Within HSE06 hybrid DFT, Na₂ZnSiTe₄ (I-4) is found to have a formation enthalpy of -0.6 eV/atom.
Within vdW-DF2, LaScRh (P4/nmm) (remark: doubtful: it relaxed to a cell whose proportions differ from the given one's by over 8%) is found to have a formation enthalpy of -0.7 eV/atom.